Computed values

- cubic Li3NbSeS3 (space group I-43m): HSEsol average volume per atom 17 Å3/atom
- triclinic Nd2NiGaO6 (space group P-1): r2SCAN+U (remark: 4f moments left out) magnetization M 0.1 μB/atom
- VTcBr6 (space group P-31m): r2SCAN+U+rVV10 mass per unit volume 4.46 g/cm3
- tetragonal AgZn2InTe4 (space group I-42m): HSE average volume per atom 32 Å3/atom
- tetragonal Co2PdInSe4 (space group P-42m): r²SCAN magnetization M 0.0 μB/atom
- CaSc2ThO6 (space group Pmc21): r²SCAN average volume per atom 13 Å3/atom
- hexagonal Mn2CoNiGe2 (space group P-6m2): r²SCAN site magnetic moment (max.) 3.62 μ_B, magnetization 0.00 T, abs((N_↑ − N_↓)/(N_↑ + N_↓)) at E_F 0.0 %, lowest energy among non-FM spin configurations, referenced to FM -26 meV per magnetic atom
- Heusler Co2MnSi (space group Fm-3m): r²SCAN mass per unit volume 7.66 g/cm3, E_coh 4.83 eV per atom, DOS at E_F 0.276 per eV per atom
- monoclinic WO3 (space group P2_1/m): HSE calculated direct gap E_g^dir 3.60 eV; vs measured: WO3 (P21/c): smallest direct gap = 3.5 eV (direct optical gap, photoelectrochemical)
- Cs5HoTe4 (space group P-4m2): GGA-PBE E_f -1.1 eV per atom
- tetragonal KTiF4 (space group P4/mmm): r2SCAN+U average volume per atom 17 Å3/atom
- tetragonal LaMnSb2 (space group P4/nmm): r²SCAN mass per unit volume 6.78 g/cm3, energy relative to competing phases 27 meV per atom, E_coh 3.92 eV per atom, DOS at E_F 0.22 per eV per atom
- hexagonal Zr3Co3Ge3H2 (space group P-62m): r²SCAN mass per unit volume 7.89 g/cm3, energy relative to competing phases 0 meV per atom, E_coh 4.90 eV per atom, DOS at E_F 0.33 per eV per atom
- WNi4P2 (space group P42/mnm): the learned potential PET-OMATPES (at r2SCAN's structures) E_f (MLIP) -0.343 eV per atom, ML-potential energy difference with respect to the mixture or the alternative candidate 90 meV per atom, P_MLIP (DFT cell) -0.3 GPa
- rhombohedral CaFeO3 (space group R-3c): r²SCAN mass per unit volume 4.54 g/cm3, E_coh 5.32 eV per atom, DOS at E_F 0.183 per eV per atom
- tetragonal ScPdCuAu (space group P4/nmm): r²SCAN average volume per atom 16 Å3/atom
- hexagonal NaSrSb (space group P-62m): r²SCAN mass per unit volume 4.03 g/cm3, energy relative to competing phases -75 meV per atom, E_coh 2.84 eV per atom
- Zr3Ni3Sb4 (space group I-43d): r²SCAN mass per unit volume 8.28 g/cm3, E_coh 4.84 eV per atom
- rhombohedral Ba4LaSbTe4 (space group R3m): r2SCAN+rVV10 calculated band gap 1.2 eV
- orthorhombic Y3Pt2Sn3 (space group Cmcm): r²SCAN mass per unit volume 8.99 g/cm3, energy relative to competing phases 20 meV per atom, E_coh 5.27 eV per atom, DOS at E_F 0.29 per eV per atom
- monoclinic LiAgF4 (space group C2/m): r²SCAN average volume per atom 12 Å3/atom
- monoclinic Pb2(SO4)F2 (space group C2/c): HSE calculated direct gap E_g^dir 5.14 eV
- orthorhombic SmMnCoSiC (space group Cmc2_1): r²SCAN K_0 128 GPa
- hexagonal SrGa2 (space group P6/mmm): r²SCAN E_f -0.6 eV per atom